{"formula": "C(110) [Fd3̄m] with a GeO₂(110) [P4₂/mnm] overlayer", "xc": "r²SCAN+rVV10", "shortest distance across [Å]": 1.38}
{"formula": "I4/mcm V5Si3(110) on Amm2 BaTiO3(010)", "xc": "r²SCAN+rVV10", "shortest distance across [Å]": 1.77, "interface dipole [eV]": 0.39}
{"formula": "TlBiTe₂(0001) [R3̄m] with an YZn(111) [Pm3̄m] overlayer", "xc": "r²SCAN+rVV10", "shortest distance across [Å]": 2.72, "interface dipole [eV]": -0.83}
{"formula": "P6/mmm HfB2(10-11) on R-3m B6As(10-11)", "xc": "r²SCAN+rVV10", "shortest distance across [Å]": 1.99, "interface dipole [eV]": -1.06}